First-principles data

At the B1WC level, MgAg2SiTe4 (space group I-42m) shows a calculated bandgap of 1.43 eV.

According to HSE06, AgAuAl2O4 (space group P-6m2) has a calculated bandgap of 1.57 eV.

In the lab, Si0.5Ge0.5 (alloy, amorphous) shows an optical gap of 1.45 eV (film, hydrogenated a-Si,Ge:H, about 50 at.% Ge, glow discharge, Tauc plot). At the B3LYP level, SiGe (space group P3m1) (at 6 GPa) shows a calculated bandgap of 1.64 eV.

At the MS1 level, BeAg2GeS4 (space group I-42m) (on the lattice of BeAg2SnS4) shows a calculated bandgap of 0.93 eV.

At the PBEsol level, Rb2SrSe2O8 (space group R-3m) shows a calculated bandgap of 3.88 eV.

At the HSE06 level, RhRu (space group Pm-3m) shows a calculated bandgap of 0.00 eV.

At the HISS level, NbVB8 (space group C2/m) shows a calculated bandgap of 0.00 eV.

At the GW (G₀W₀@PBE) level, Ca2PbBr6 (space group C2/m) (-1.2% biaxial strain in the (001) plane) shows a calculated bandgap of 5.01 eV.

According to HSE06, MgScZr2N (space group P4/mmm) (on the lattice of MgScTi2N) has a calculated bandgap of 0.00 eV.

At the r²SCAN+rVV10 level, Br (bromine) (space group I4/m) shows a calculated bandgap of 1.39 eV.

At the PBEsol level, Rb3KNa4S4 (space group I4mm) shows a calculated bandgap of 2.37 eV.

According to SOGGA11, Nb4Rh (space group I4/m) has a calculated bandgap of 0.00 eV.

According to TM, CaPbGa2O5 (space group Cm) (remark: doubtful: the cell isn't fully relaxed) has a calculated bandgap of 1.38 eV.

At the r2SCAN level, LiBeN (space group P63/mmc) shows a calculated bandgap of 4.01 eV.

At the r²SCAN+D3(BJ) level, α-AuO2F6 (at 3 GPa) shows a calculated bandgap of 0.72 eV.

At the r²SCAN-L level, LaAl2Si2 (space group P-3m1) (on the lattice of MgAl2Si2) shows a calculated bandgap of 0.00 eV.